SRO (Imma, No. 74) | HSE06 hybrid DFT | calculated band gap 0.00 eV; vs experiment: SrRuO3 (Pnma): band gap = 0 eV (a metal, no gap)
Ba3CaSe4 (Pm-3m, No. 221) | evGW0@r²SCAN | calculated band gap 3.41 eV
GaInO8W2 (Imm2, No. 44), at a pressure of 4.5 GPa | HSE12 | calculated band gap 0.00 eV
KLiSe2Zn (I-4m2, No. 119) | HSE06 hybrid DFT | calculated band gap 2.88 eV
AcNaSe2Sr2Te2 (P2/m, No. 10) | LDA (VWN) | calculated band gap 1.26 eV
LiRh2Zr (P4/mmm, No. 123) | HSE06 hybrid DFT | calculated band gap 0.00 eV
BaTiAs2 (P63/mmc), +1.2% biaxial strain in the (0001) plane | TM | calculated band gap 0.00 eV
PbGe3 (R-3m) | HSE06 hybrid DFT | calculated band gap 0.00 eV
zinc-blende beryllium telluride, under +2.25% shear between [110] and [001] | HSE06 hybrid DFT | calculated band gap 2.60 eV; vs experiment: unstrained BeTe (zinc blende, F-43m): band gap = 2.8 eV (300 K, indirect, optical reflection)
Ac4N2O3 (C2/m, No. 12) | AM05 | calculated band gap 1.57 eV
Ag3CoZn4 (P4/mmm, No. 123) | HSE06 hybrid DFT | calculated band gap 0.00 eV
Bi2Se7Sr2 (Imma, No. 74) | mTASK | calculated band gap 0.00 eV
MoS3SeTi (P3m1, No. 156), uniaxially strained by +2.25% along [11-20], zero transverse strain | HSE06+D3(BJ) | calculated band gap 0.00 eV
AlLaTe2 (Pm, No. 6), [001] axis strained uniaxially by -3.6% | HSE06 hybrid DFT | calculated band gap 0.73 eV
lithium niobite (P63/mmc, No. 194), ε_biax = +1.6% in the (11-20) plane | GLLB-SC | calculated band gap 2.18 eV
ScSCl (Pmmn) | LC-ωPBE | calculated band gap 8.07 eV